Simulation summary

| Compound | Case | Theory | Remark | Energy cost of deforming the surface to its adsorbed geometry [eV] | Adsorbate distortion energy [eV] | Interaction energy between the deformed adsorbate and the deformed surface [eV] | E_ads,nl (nonlocal dispersion part of the adsorption energy) [eV] |
|---|---|---|---|---|---|---|---|
| SiH3(NMe2) adsorbed on GaAs(100)-(2×2), ending in As dimers with one H each | non-dissociative adsorption, θ = 0.78 nm⁻² | r2SCAN+rVV10 | - | 0.00 | 0.01 | -0.47 | -0.30 |
| W(NtBu)2(NMe2)2 adsorbed on amorphous Al2O3 with 7.2 F per nm² | non-dissociative adsorption, θ = 0.45 nm⁻² | r2SCAN+rVV10 | one small patch, and a learned potential made the glass; the surface is metastable, as it has a lower form | 1.59 | 0.96 | -4.88 | -0.89 |